Ni$_3$CuAl$_2$ intermetallic (#123), Ni$_{Cu}^{0}$, 24-atom supercell by DFT-PBEsol (remark: doubtful: the average over energy may be far from the value at the Fermi level itself, and can even change the other way) -> near-Fermi-level density of states (DOS, window half-width ≈ 0.4 eV) 0.571 states/eV per atom
Au$_5$Ag$_5$Al$_2$ intermetallic (#12) by HSEsol -> near-Fermi-level density of states (DOS, window half-width ≈ 0.4 eV) 0.242 states/eV per atom
V$_7$Cr intermetallic (#139) by optPBE-vdW -> near-Fermi-level density of states (DOS, window half-width ≈ 0.4 eV) 1.550 states/eV per atom
Ba$_4$PdZn$_3$ intermetallic (#25) by AM05 -> near-Fermi-level density of states (DOS, window half-width ≈ 0.4 eV) 0.744 states/eV per atom
lithium iridium oxide Li$_8$IrO$_6$ (#148), P$_{O}$, P doping level: 8.33% by DFT-PBEsol -> near-Fermi-level density of states (DOS, window half-width ≈ 0.4 eV) 0.294 states/eV per atom, DOS spin polarization near E$_F$ 13.71 %, total spin magnetic moment of the cell 0.995 μ_B, max. atomic spin moment m$_s$ 0.340 μ_B
tantalum sulfide TaS$_2$ (#166) by r2SCAN+rVV10 -> near-Fermi-level density of states (DOS, window half-width ≈ 0.4 eV) 0.437 states/eV per atom
TaPbSeS (C2/m) by SG4 -> near-Fermi-level density of states (DOS, window half-width ≈ 0.4 eV) 0.375 states/eV per atom
HfRh$_2$Ga intermetallic (#139), Va$_{Hf}^{0}$, 32-atom supercell by DFT-r2SCAN -> near-Fermi-level density of states (DOS, window half-width ≈ 0.4 eV) 0.342 states/eV per atom
BaCaZnIn (F-43m) by SOGGA -> near-Fermi-level density of states (DOS, window half-width ≈ 0.4 eV) 0.754 states/eV per atom
hafnium niobium vanadium nitride HfNb$_2$V$_3$N$_6$ (#156) by DFT-HSE06 -> near-Fermi-level density of states (DOS, window half-width ≈ 0.4 eV) 0.207 states/eV per atom
Zr3Pt2AuAl3 (P31m), Ni substituting for Pt, 1 in 6 by HISS -> near-Fermi-level density of states (DOS, window half-width ≈ 0.4 eV) 0.366 states/eV per atom
Sc$_3$ZrSn$_2$ intermetallic (#115) by DFT-HSE06 (remark: doubtful: the average over energy may be far from the value at the Fermi level itself, and can even change the other way) -> near-Fermi-level density of states (DOS, window half-width ≈ 0.4 eV) 0.549 states/eV per atom
thallium cobalt fluoride TlCoF$_6$ (#148), Sc$_{Co}$, substitution level 1/4 by DFT-r2SCAN (remark: doubtful: the cells may differ in a second way, such as a distortion that only some of them made, so their differences needn't come from the stated change) -> near-Fermi-level density of states (DOS, window half-width ≈ 0.4 eV) 0.038 states/eV per atom, DOS spin polarization near E$_F$ -99.63 %
lanthanum vanadium oxide LaVO$_3$ (#167), La$_{V}^{0}$, 30-atom supercell by DFT-r2SCAN (remark: not the ground state) -> near-Fermi-level density of states (DOS, window half-width ≈ 0.4 eV) 0.369 states/eV per atom, DOS spin polarization near E$_F$ 99.99 %, total spin magnetic moment of the cell 10 μ_B, max. atomic spin moment m$_s$ 1.615 μ_B
Ta3Bi2S6 (P63/mcm) by DFT-HSE06 -> near-Fermi-level density of states (DOS, window half-width ≈ 0.4 eV) 0.307 states/eV per atom
hafnium sulfide Hf$_2$S (#194), La$_{Hf}$, substitution level 1/16 by HISS -> near-Fermi-level density of states (DOS, window half-width ≈ 0.4 eV) 0.247 states/eV per atom
TaPd9InGa (I4/mmm) by DFT-PBEsol -> near-Fermi-level density of states (DOS, window half-width ≈ 0.4 eV) 0.440 states/eV per atom, mixing enthalpy with respect to I4/mmm TaPd$_9$Ga$_2$ and I4/mmm TaPd$_9$In$_2$ 2.554 meV atom⁻¹
V$_2$PdCu intermetallic (#123) by DFT (LDA) -> near-Fermi-level density of states (DOS, window half-width ≈ 0.4 eV) 1.048 states/eV per atom
Ba6PdAg5 (C2/m), neutral Ag vacancy (next to 4 Ag, 8 Ba and 2 Pd), 36-atom cell by DFT-HSE06 -> near-Fermi-level density of states (DOS, window half-width ≈ 0.4 eV) 0.700 states/eV per atom
Rh2Pt9Au (P4/mmm), neutral N interstitial, 24-atom cell by DFT-r2SCAN -> near-Fermi-level density of states (DOS, window half-width ≈ 0.4 eV) 1.239 states/eV per atom
Pt$_3$In intermetallic (#12) by r2SCAN+SOC -> near-Fermi-level density of states (DOS, window half-width ≈ 0.4 eV) 0.581 states/eV per atom
In$_3$Al$_5$N$_6$P$_2$ (#156) by vdW-DF2 -> near-Fermi-level density of states (DOS, window half-width ≈ 0.4 eV) 0.060 states/eV per atom
yttrium silicide YSi$_3$ (#139), Lu$_{Y}$ (17-fold site), substitution level 1/8 by HSEsol -> near-Fermi-level density of states (DOS, window half-width ≈ 0.4 eV) 0.298 states/eV per atom
Mn$_2$Fe$_9$Co$_5$ intermetallic (#123), Ni$_{Co}$ (site 3 of 3), substitution level 1/10 by DFT-PBEsol -> near-Fermi-level density of states (DOS, window half-width ≈ 0.4 eV) 0.971 states/eV per atom, DOS spin polarization near E$_F$ -1.21 %, total spin magnetic moment of the cell 66.44 μ_B, max. atomic spin moment m$_s$ 2.545 μ_B